Simulation summary

the reaction BHN(C(CH3)(NCH3))(CH3)* → Me-amd* + BH* on Ru(0001), Me-amd: N,N'-dimethylacetamidinate; rev-vdW-DF2; B-N distance in the transition state (breaking bond) 2.07 Å; magnitude of the transition state's imaginary frequency (rigid slab) 250 cm-1; net Bader charge on the adsorbate in the transition state -0.28 e; zero-point correction to the forward barrier -0.03 eV